Simulation summary

YPd₄HgCd (space group #65), (010) surface by DFT (LDA) => work function 4.65 eV
CsLi₂TlTiO₄ (space group #2) by r2SCAN+rVV10 => cell volume per atom 16.0 A^3/atom